Crystal & Case & Theory & Remark & Segregation energy from a substitutional site in bulk TaN (negative if bound) (most stable site) [eV] \\
\hline
O substituting for N at the (11-21) twin boundary in WC-type TaN & one solute atom per 0.66 nm² & PBEsol & not checked against measurements & -0.60 \\